Simulation summary

At the r2SCAN+rVV10 level, the reaction Mo(MeCp)(CO)2(NO) → Mo(MeCp)(CO)(NO)* + CO (Mo(MeCp)(CO)2(NO) = dicarbonyl(methylcyclopentadienyl)(nitrosyl)molybdenum) at a full inhibitor layer of acetic acid (bound by AcOH + NH2* → C2H3O2* + NH3; 4.3 per nm²), less one molecule per cell, on a-Si3N4 slab terminated by NH2 (4.3 nm⁻²) and NH (4.3 nm⁻²) (simulation cell cross-section 1.16 nm²) (remark: one patch of a glass that a learned potential made; the slab has a lower form) shows a Bader charge on the reacting N atom in the transition state of -1.86 e, a Bader charge on the reacting Mo atom in the transition state of 1.59 e and a Bader charge on the reacting C atom in the transition state of 1.01 e.